1. non-crystalline SiO2 carrying 4.1 OH per nm² of surface, O atom (in C6H15O3Si; bonded to C and Si; accepting an H bond from O) of the adsorbed product of the step O-H* + Si(OEt)4 → O-Si(OEt)3* + EtOH, adsorption density 0.69 nm⁻²: HSE06 ΔSCF on r2SCAN+rVV10 geometries (remark: its lab check passed, but had no case like this; one small patch, and a learned potential made the glass; the surface is metastable, as it has a lower form; the product may have lower forms) O 1s core ionization energy (relative to the vacuum level of the surface with no adsorbate, calibrated using one experimental peak) 538.14 eV, O 1s binding energy shift relative to the substrate peak -0.03 eV
2. hydroxylated α-Al2O3(0001), with 15.3 bridging OH per nm², O atom (in C12H27HfO3; bonded to C and Hf; accepting an H bond from O; O-C 1.42 Å, O-Hf 2.00 Å; one of 2 alike) of the adsorbed product of the step O-H* + Hf(OtBu)4 → O-Hf(OtBu)3* + tBuOH, coverage 0.73 per nm²: HSE06 ΔSCF on r2SCAN+rVV10 geometries (remark: its lab check passed, but had no case like this; the product may have lower forms) O 1s core ionization energy (relative to the vacuum level of the surface with no adsorbate, calibrated using one experimental peak) 534.72 eV, O 1s binding energy shift relative to the substrate peak 0.57 eV
3. fluorinated monoclinic HfO2(-111) surface (18.3 F/nm²), surface O atom (bonded to 2 Hf; 3.6 Å below the adsorbate-free surface's top heavy atom) beside intact adsorbed SiMe2(NMe2)2, adsorption density 0.76 nm⁻²: PBEsol ΔSCF on r2SCAN+rVV10 geometries (remark: its lab check passed, but had no case like this; the surface is metastable, as it has a lower form; a bond of the surface opens) O 1s core ionization energy (relative to the vacuum level of the surface with no adsorbate, calibrated using one experimental peak) 536.84 eV, O 1s binding energy shift relative to the substrate peak -0.99 eV